Simulation summary

Hf$_{2}$TiGeO$_{8}$ (P2), neutral interstitial Ti, 36-atom cell by r2SCAN+D3(BJ)-ATM -> total spin magnetic moment of the cell 2 μB, largest single-site spin moment (m$_{max}$) 0.699 μB
Ga$_{2}$SbBi (P$\bar{4}$m2), neutral vacant Bi site, 32-atom cell by LDA (remark: doubtful) -> total spin magnetic moment of the cell 0.001 μB, largest single-site spin moment (m$_{max}$) 0.000 μB
copper(II) metasilicate (Pmma), Sc atom occupying a Cu lattice site, 8.33% Sc by mBEEF (remark: not the ground state) -> total spin magnetic moment of the cell 10 μB, largest single-site spin moment (m$_{max}$) 0.700 μB
kesterite copper zinc tin selenide (I$\bar{4}$), Cr atom occupying a Sn lattice site, 20% Cr by HLE16 -> total spin magnetic moment of the cell 1.998 μB, largest single-site spin moment (m$_{max}$) 3.725 μB